Calculated properties

With r2SCAN meta-GGA, we obtain for tetragonal GeAs a phonon-limited resistivity at 300 K of 8.9 μΩ cm.

Calculations on tetragonal BaInAu2Zn in No. 119 with r2SCAN meta-GGA yield a phonon-limited resistivity at 300 K of 28.1 μΩ cm.

Calculations on LaIr2Al2 in I4/mmm with DFT (PBEsol) yield a phonon-limited resistivity at 300 K of 19.4 μΩ cm.

With DFT (PBEsol), we obtain for tetragonal BaCaPt2N2 in No. 115 (remark: doubtful) a phonon-limited resistivity at 300 K of 5.8 μΩ cm.

With DFT (PBEsol), we obtain for AgZrZnSn in Pmmm (on the lattice of MgZrZnSn) a phonon-limited resistivity at 300 K of 17.5 μΩ cm.

Calculations on tetragonal RuCu7 in No. 123 with r2SCAN meta-GGA yield a phonon-limited resistivity at 300 K of 21.3 μΩ cm.

With r2SCAN meta-GGA, we obtain for tetragonal ScHfAl in No. 129 a phonon-limited resistivity at 300 K of 69.8 μΩ cm.

Calculations on orthorhombic BaSrZnGe in No. 38 with DFT (PBEsol) (remark: doubtful) yield a phonon-limited resistivity at 300 K of 222.2 μΩ cm.

With r2SCAN meta-GGA, we obtain for rhombohedral Zr2CO in No. 160 (on the lattice of Ti2CO) a phonon-limited resistivity at 300 K of 13.0 μΩ cm.

Calculations on Ni2CuAl in Pmmm with DFT (PBEsol) yield a phonon-limited resistivity at 300 K of 5.1 μΩ cm.

Calculations on tetragonal MgYZr2C in No. 123 with DFT (PBEsol) yield a phonon-limited resistivity at 300 K of 49.5 μΩ cm.

Calculations on orthorhombic TaPd2 in No. 71 with r2SCAN meta-GGA yield a phonon-limited resistivity at 300 K of 15.6 μΩ cm.